Calculated properties

We ran r²SCAN on r²SCAN+rVV10 geometries on a Br atom (bonded to Al of the surface; accepting an H bond from F) of reacted HBr (split into Br (on Al) and H (on F)) on AlN(0001), with three F for every four top Al atoms (coverage 1.00 per nm²) (remark: the slab has an unscreened polarization field; other products may be lower) and found that its Bader charge on Br in the ground state is -0.64 e, its atoms-in-molecules (AIM) charge on Br with the core vacancy present and its charge counted is 0.09 e and its increase in the adsorbate's Bader electron population with the core hole (an overestimate of the charge transfer) is 0.26.